First-principles data

ScAuZnAl (#216); optB88-vdW; electronic density of states near the Fermi level (within about 0.2 eV) 0.303 states/eV per atom; ⟨v_F⟩ 7.934 10⁵ m/s
Ca4PdAg (#124), (101) surface, t_film = 9.5 Å; DFT-LDA (remark: doubtful: it includes the strain energy of another functional's geometry); E_surf 0.64 J/m^2
Ga5AlP4As2 (#8), (010) surface, t_film = 17.5 Å; r²SCAN; E_vac − E_CBM 4.18 eV
Zr2RhPt3Si4 (#115); HSE; electronic density of states near the Fermi level (within about 0.4 eV) 0.162 states/eV per atom
Au4In2SnSb (#139), Ga_Sn center, 1/4 substitution; r²SCAN+SOC (remark: doubtful: it includes the strain energy of another functional's geometry); substitution energy E_sub -0.06 eV
Li14Mn2O9 (#147); PET-OMat-S (machine-learned potential); volume per atom 9.7 Å³/atom
CsAlH2 (#63); N12-SX; calculated minimum direct band gap 1.487 eV
AsSeCl (#156), freestanding sheet, 2-layer; r²SCAN+D3(BJ); nearest-neighbor distance averaged over all atoms 2.621 Å; thickness d from the bottommost to the topmost atom 9.226 Å; mean spacing of neighbouring layers 6.140 Å
MnNiSn (#216), (110) surface, t_film = 6.1 Å; HSE; total magnetic moment per atom 1.55 μ_B/atom
D0c Pt3Al; DFT-LDA; electronic density of states near the Fermi level (within about 0.4 eV) 0.515 states/eV per atom
ScTiPd2 (#123), Ti_Sc^{0} center, supercell of 32 atoms; r²SCAN; electronic density of states near the Fermi level (within about 0.4 eV) 1.084 states/eV per atom
Ta2ReMn (#51); GGA-PBEsol; S-wave velocity of the polycrystalline material 2.835 km s⁻¹; Debye temperature Θ_D from the average sound velocity 382.1 K